At the DFT (PBEsol) level, Co3Al5 intermetallic in Pm, No. 6 (-2% equibiaxial strain in (001)) shows a maximum distance from Al to its first-shell neighbors of 2.934 Å and an ε⊥ (normal to the (001) plane) of 1.587 %.
According to DFT (PBE), Au2GaAl3 intermetallic in Pmmm, No. 47 (P = 3 GPa) has a maximum distance from Al to its first-shell neighbors of 2.778 Å and a relative volume change of -3.494 %.
According to DFT (PBEsol), IrCo2Al in Immm has a maximum distance from Al to its first-shell neighbors of 2.490 Å.
According to DFT (PBE), In3Ga2AlN6 (indium gallium aluminum nitride) in Cm, No. 8 (P = 12 GPa) has a maximum distance from Al to its first-shell neighbors of 1.955 Å and a relative volume change of -6.864 %.